Calculations on InBa7Sb2O2 [I4/mmm, No. 139] with r2SCAN+rVV10 yield an enthalpy of formation of -1.64 eV atom⁻¹.
With DFT (r2SCAN), we obtain for In7Ga2Bi2 [C2/m] an interband ε2 at 3 eV of 8.2 and an interband ε2 at 5 eV of 1.6.
Calculations on Ac2SiCl2 [P-3m1, No. 164] with r2SCAN+rVV10 yield a calculated band gap of 0.78 eV.
Calculations on TiInZnF6 [C2/c, No. 15] with hybrid DFT (HSE06) yield a calculated minimum direct band gap of 3.34 eV.
With hybrid DFT (HSE06), we obtain for RuPd2F8 [C2/m, No. 12] a calculated band gap of 2.48 eV.
Calculations on AuPt5Fe4 [P4/mmm, No. 123] with DFT (r2SCAN) yield a nearest-neighbour Fe–Pt distance of 2.64 Å and a first-neighbor distance r(Au–Au) of 2.75 Å.
Calculations on Ni8La15O32 [Cm, No. 8] with r2SCAN+U yield a magnetization M of 0.24 Bohr magnetons per atom.
Calculations on Ga3Cu3Ti2 [Pmmm, No. 47] with DFT (r2SCAN) yield an optical absorption per unit volume of a small spherical particle in water between 400 and 700 nm of 14 μm²/μm³ and an optical absorption per unit volume of a small spherical particle in water between 700 and 1350 nm of 7.8 μm²/μm³.
Calculations on Hf2Co5AlB2 [P4/mbm] with DFT (r2SCAN) yield a total DOS at the Fermi energy calculated with SOC of 0.27 per eV per atom and an E_coh (SOC) of 5.67 eV atom⁻¹.
Calculations on NiFe3 [Immm, No. 71] with DFT (r2SCAN) yield a hyperbolic bandwidth of 0.00 eV and an average interband ε₂ between 800 and 2500 nm of 24.
With r2SCAN+U, we obtain for Mn2CeBa3O9 [P-3m1, No. 164] an enthalpy of formation of -2.81 eV atom⁻¹.
With r2SCAN+rVV10, we obtain for RhYCa2 [Amm2, No. 38] a mean Ca Bader volume of 23.7 Å³, a mean Y Bader volume of 37.1 Å³ and a mean Rh Bader volume of 39.9 Å³.
Calculations on PdZn2Al6 [Immm] with DFT (r2SCAN) yield a real relative permittivity (n² − k²) at 633 nm of 11 and an ε″(633 nm) of 15.
Calculations on SnGa [Pmmn, No. 59] with DFT (r2SCAN) yield a reflectance at 450 nm of 84 %, a reflectance at 550 nm of 81 %, a reflectance at 633 nm of 83 % and a reflectance at 650 nm of 83 %.
With r2SCAN+U, we obtain for SnCu3O4 [I-42m, No. 121] a magnetization M of 0.13 Bohr magnetons per atom.
Calculations on K2CeCdO4 [P2/m] with DFT (r2SCAN) yield a mean Bader effective charge QB of K of 0.82 e, a mean Bader effective charge QB of Ce of 2.28 e, a mean Bader effective charge QB of Cd of 1.23 e and a mean Bader effective charge QB of O of -1.28 e.